formula & case & functional & energy of the broken-symmetry quartet relative to the doublet [kJ/mol] \\
\hline
gaseous Co(tBu-dad)2 & tBu-dad: 1,4-di-tert-butyl-1,4-diazabutadiene & PBE0-D3(BJ) & 28.1 \\